DFT results

crystal & symmetry & case & theory & remark & result \\
\hline
Ir$_{2}$Rh & P$\bar{3}$m1 & (10$\bar{1}$1) face, 11.0 Å thin film & DFT-HSE06 & - & mean density of states in a window of roughly ±0.2 eV centred on E$_{F}$ 0.879 states/eV per atom \\
SrPtAuAl$_{5}$ & Imm2 & - & r2SCAN+D3(BJ)-ATM & - & mean density of states in a window of roughly ±0.2 eV centred on E$_{F}$ 0.240 states/eV per atom \\
Ti6CuTe2 & - & (10-10) film, about 12 Å thick (on the ordered crystal's own axes), with Zr for the outermost Ti & DFT-PBEsol & - & mean density of states in a window of roughly ±0.2 eV centred on E$_{F}$ 1.030 states/eV per atom; spin polarization near E$_{F}$ -1.32 %; largest on-site spin moment 0.393 μB \\
VTi$_{3}$C$_{3}$N & R3m & - & DFT-HSE06 & - & mean density of states in a window of roughly ±0.2 eV centred on E$_{F}$ 0.242 states/eV per atom \\
GaGeSb & R$\bar{3}$m & (11$\bar{2}$0) face, 8.4 Å thin film & DFT-PBEsol & - & mean density of states in a window of roughly ±0.2 eV centred on E$_{F}$ 0.231 states/eV per atom \\
ZrIrP & Pnma & (100) face, 6.5 Å thin film & optB88-vdW & - & mean density of states in a window of roughly ±0.2 eV centred on E$_{F}$ 0.538 states/eV per atom \\
Au$_{3}$Ag$_{3}$In$_{2}$ & P3m1 & - & HISS & doubtful & mean density of states in a window of roughly ±0.2 eV centred on E$_{F}$ 0.275 states/eV per atom \\
Ni4Zn & I4/m & (100) surface, 8.3 Å film & DFT-PBEsol & - & mean density of states in a window of roughly ±0.2 eV centred on E$_{F}$ 1.447 states/eV per atom; spin polarization near E$_{F}$ -66.97 %; largest on-site spin moment 0.672 μB \\
Co$_{3}$Pt$_{4}$Cu & P4/mmm & (110) face, 7.6 Å thin film & DFT-PBEsol & - & mean density of states in a window of roughly ±0.2 eV centred on E$_{F}$ 1.193 states/eV per atom; spin polarization near E$_{F}$ -57.29 %; largest on-site spin moment 2.066 μB \\
Ni2AsSe2 & P63/mmc & sheet, 4 layers & rev-vdW-DF2 & - & mean density of states in a window of roughly ±0.2 eV centred on E$_{F}$ 0.569 states/eV per atom \\
ZrMoS$_{2}$Te$_{2}$ & Cm & - & r2SCAN+D3(BJ) & - & mean density of states in a window of roughly ±0.2 eV centred on E$_{F}$ 0.626 states/eV per atom \\
ZrCo4Ge6 & I-42m & (001) surface, 12.8 Å film & r2SCAN+rVV10 & - & mean density of states in a window of roughly ±0.2 eV centred on E$_{F}$ 0.412 states/eV per atom \\
LaHfRh$_{2}$ & P4/mmm & - & DFT-PBEsol & - & mean density of states in a window of roughly ±0.2 eV centred on E$_{F}$ 0.809 states/eV per atom; Fermi-surface average of v$_{F}$ 3.280 10⁵ m/s; modulus of rigidity (Hill average) 32.57 GPa; Young's modulus E in the Hill approximation 90.30 GPa; elastic stiffness constant C$_{11}$ 178.0 GPa; elastic stiffness constant C$_{12}$ 104.1 GPa \\
ScGaAl & - & film with its surfaces parallel to the (001) planes, ~8 Å thick, indexed on the ordered crystal's axes, outermost Ga replaced by Cd & DFT-r2SCAN & - & mean density of states in a window of roughly ±0.2 eV centred on E$_{F}$ 0.757 states/eV per atom \\
fluorite protactinium dioxide & - & (110) face, 5.7 Å thin film & DFT-HSE06 & - & mean density of states in a window of roughly ±0.2 eV centred on E$_{F}$ 0.594 states/eV per atom \\
NiCuS$_{4}$ & C2/c & 2D sheet, 1L nanosheet & DFT (LDA) & doubtful: the average over energy may be far from the value at the Fermi level itself, and can even change the other way & mean density of states in a window of roughly ±0.2 eV centred on E$_{F}$ 0.520 states/eV per atom \\